Calculated properties

Rh5Ir in Cmmm by DFT (r2SCAN) -> Rh 4d PDOS at E<sub>F</sub> (states/eV/Rh atom) 1.07, Ir 5d PDOS at E<sub>F</sub> (states/eV/Ir atom) 1.06
orthorhombic CeRhGe in #62 by DFT (r2SCAN) -> Ce 5d PDOS at E<sub>F</sub> (states/eV/Ce atom) 0.44, Ce 4f PDOS at E<sub>F</sub> (states/eV/Ce atom) 2.37, Rh 4d PDOS at E<sub>F</sub> (states/eV/Rh atom) 0.42, Ge 4s PDOS at E<sub>F</sub> (states/eV/Ge atom) 0.026, Ge 4p PDOS at E<sub>F</sub> (states/eV/Ge atom) 0.48
tetragonal Zr<sub>6</sub>CoRh in #139 by DFT (r2SCAN) -> Zr 4d PDOS at E<sub>F</sub> (states/eV/Zr atom) 0.65, Co 3d PDOS at E<sub>F</sub> (states/eV/Co atom) 0.33, Rh 4d PDOS at E<sub>F</sub> (states/eV/Rh atom) 0.33
orthorhombic Ti<sub>5</sub>NbIr<sub>6</sub> in #71 by DFT (r2SCAN) -> Ti 3d PDOS at E<sub>F</sub> (states/eV/Ti atom) 0.54, Nb 4d PDOS at E<sub>F</sub> (states/eV/Nb atom) 0.86, Ir 5d PDOS at E<sub>F</sub> (states/eV/Ir atom) 0.22
orthorhombic AgSn<sub>3</sub>Se<sub>4</sub> in #65 by r2SCAN+rVV10 -> Ag 4d PDOS at E<sub>F</sub> (states/eV/Ag atom) 0.16, Sn 5s PDOS at E<sub>F</sub> (states/eV/Sn atom) 0.26, Sn 5p PDOS at E<sub>F</sub> (states/eV/Sn atom) 0.13, Se 4p PDOS at E<sub>F</sub> (states/eV/Se atom) 0.43
CaYIrGa in Amm2 by DFT (r2SCAN) -> Ca 3d PDOS at E<sub>F</sub> (states/eV/Ca atom) 0.42, Y 4d PDOS at E<sub>F</sub> (states/eV/Y atom) 0.73, Ir 5d PDOS at E<sub>F</sub> (states/eV/Ir atom) 0.33, Ga 4s PDOS at E<sub>F</sub> (states/eV/Ga atom) 0.028, Ga 4p PDOS at E<sub>F</sub> (states/eV/Ga atom) 0.64
hexagonal Y<sub>3</sub>Sc<sub>2</sub>Sb<sub>3</sub> in #193 by r2SCAN+rVV10 -> Y 4d PDOS at E<sub>F</sub> (states/eV/Y atom) 0.71, Sc 3d PDOS at E<sub>F</sub> (states/eV/Sc atom) 0.96, Sb 5s PDOS at E<sub>F</sub> (states/eV/Sb atom) 0.005, Sb 5p PDOS at E<sub>F</sub> (states/eV/Sb atom) 0.059
tetragonal Y<sub>4</sub>RhAg<sub>3</sub> in #123 by DFT (r2SCAN) -> Y 4d PDOS at E<sub>F</sub> (states/eV/Y atom) 0.78, Rh 4d PDOS at E<sub>F</sub> (states/eV/Rh atom) 0.46, Ag 4d PDOS at E<sub>F</sub> (states/eV/Ag atom) 0.066
monoclinic Mg<sub>3</sub>Au<sub>8</sub> in #12 by DFT (r2SCAN) -> Au 5d PDOS at E<sub>F</sub> (states/eV/Au atom) 0.060
monoclinic Zr<sub>2</sub>GaP in #11 by DFT (r2SCAN) -> Zr 4d PDOS at E<sub>F</sub> (states/eV/Zr atom) 0.45, Ga 4s PDOS at E<sub>F</sub> (states/eV/Ga atom) 0.013, Ga 4p PDOS at E<sub>F</sub> (states/eV/Ga atom) 0.11, P 3p PDOS at E<sub>F</sub> (states/eV/P atom) 0.063
tetragonal Sc<sub>2</sub>Pd<sub>9</sub>Ag in #123 by DFT (r2SCAN) -> Sc 3d PDOS at E<sub>F</sub> (states/eV/Sc atom) 0.49, Pd 4d PDOS at E<sub>F</sub> (states/eV/Pd atom) 0.78, Ag 4d PDOS at E<sub>F</sub> (states/eV/Ag atom) 0.16
orthorhombic PdPt<sub>2</sub>Zn in #65 by DFT (r2SCAN) -> Pd 4d PDOS at E<sub>F</sub> (states/eV/Pd atom) 0.97, Pt 5d PDOS at E<sub>F</sub> (states/eV/Pt atom) 0.81, Zn 3d PDOS at E<sub>F</sub> (states/eV/Zn atom) 0.007
hexagonal HoRhSn in #189 by DFT (r2SCAN) -> Ho 5d PDOS at E<sub>F</sub> (states/eV/Ho atom) 0.50, Rh 4d PDOS at E<sub>F</sub> (states/eV/Rh atom) 0.48, Sn 5s PDOS at E<sub>F</sub> (states/eV/Sn atom) 0.015, Sn 5p PDOS at E<sub>F</sub> (states/eV/Sn atom) 0.52
Nb5Mo4Rh in P4/mmm by DFT (r2SCAN) -> Nb 4d PDOS at E<sub>F</sub> (states/eV/Nb atom) 0.41, Mo 4d PDOS at E<sub>F</sub> (states/eV/Mo atom) 0.55, Rh 4d PDOS at E<sub>F</sub> (states/eV/Rh atom) 0.60
tetragonal HfRhPtAl in #119 by DFT (r2SCAN) -> Hf 5d PDOS at E<sub>F</sub> (states/eV/Hf atom) 0.16, Rh 4d PDOS at E<sub>F</sub> (states/eV/Rh atom) 0.19, Pt 5d PDOS at E<sub>F</sub> (states/eV/Pt atom) 0.10, Al 3p PDOS at E<sub>F</sub> (states/eV/Al atom) 0.13
orthorhombic CaMgPt<sub>2</sub>Ga<sub>4</sub> in #38 by DFT (r2SCAN) -> Ca 3d PDOS at E<sub>F</sub> (states/eV/Ca atom) 0.27, Pt 5d PDOS at E<sub>F</sub> (states/eV/Pt atom) 0.19, Ga 4s PDOS at E<sub>F</sub> (states/eV/Ga atom) 0.051, Ga 4p PDOS at E<sub>F</sub> (states/eV/Ga atom) 0.36
orthorhombic FeAl<sub>6</sub> in #63 by DFT (r2SCAN) -> Fe 3d PDOS at E<sub>F</sub> (states/eV/Fe atom) 0.73, Al 3p PDOS at E<sub>F</sub> (states/eV/Al atom) 0.18
monoclinic LiSnN in #12 by r2SCAN+rVV10 -> Sn 5s PDOS at E<sub>F</sub> (states/eV/Sn atom) 0.038, Sn 5p PDOS at E<sub>F</sub> (states/eV/Sn atom) 0.034, N 2p PDOS at E<sub>F</sub> (states/eV/N atom) 0.024
tetragonal scandium trialuminide (ScAl<sub>3</sub>) in #139 by DFT (r2SCAN) -> Sc 3d PDOS at E<sub>F</sub> (states/eV/Sc atom) 0.76, Al 3p PDOS at E<sub>F</sub> (states/eV/Al atom) 0.23
Hf3IrC in Cmcm by DFT (r2SCAN) -> Hf 5d PDOS at E<sub>F</sub> (states/eV/Hf atom) 0.89, Ir 5d PDOS at E<sub>F</sub> (states/eV/Ir atom) 0.43, C 2p PDOS at E<sub>F</sub> (states/eV/C atom) 0.13
Mg5Ag2Ga in Pbam by DFT (r2SCAN) -> Ag 4d PDOS at E<sub>F</sub> (states/eV/Ag atom) 0.029, Ga 4s PDOS at E<sub>F</sub> (states/eV/Ga atom) 0.058, Ga 4p PDOS at E<sub>F</sub> (states/eV/Ga atom) 0.46
orthorhombic Y<sub>3</sub>Pd<sub>4</sub>Zn<sub>4</sub> in #71 by DFT (r2SCAN) -> Y 4d PDOS at E<sub>F</sub> (states/eV/Y atom) 0.70, Pd 4d PDOS at E<sub>F</sub> (states/eV/Pd atom) 0.12, Zn 3d PDOS at E<sub>F</sub> (states/eV/Zn atom) 0.007
tetragonal Ba<sub>5</sub>MgGa<sub>2</sub> in #140 by DFT (r2SCAN) -> Ba 5d PDOS at E<sub>F</sub> (states/eV/Ba atom) 0.68, Ga 4s PDOS at E<sub>F</sub> (states/eV/Ga atom) 0.014, Ga 4p PDOS at E<sub>F</sub> (states/eV/Ga atom) 0.71
tetragonal HfCo<sub>2</sub>SiB in #107 by DFT (r2SCAN) -> Hf 5d PDOS at E<sub>F</sub> (states/eV/Hf atom) 0.61, Co 3d PDOS at E<sub>F</sub> (states/eV/Co atom) 0.63, Si 3p PDOS at E<sub>F</sub> (states/eV/Si atom) 0.19, B 2p PDOS at E<sub>F</sub> (states/eV/B atom) 0.10